Task: estimate the evGW@r²SCAN result for MgC2 in P4_2/mnm, No. 136 (+1.5% biaxial strain in the (110) plane, other dimensions held).
Answer: theoretical bandgap 5.36 eV

Q: What does r2SCAN meta-GGA give for CsRbVF2Br4 in I-4m2, No. 119?
A: The volume per atom is 31.6 Å3/atom.